Computed values

GGA-PBEsol run on Cs4LiAgV2O8 (Cm, No. 8) finished: energy of mixing from Cs2LiVO4 and Cs2AgVO4 in the Cmc21 structure = 4.352 meV/atom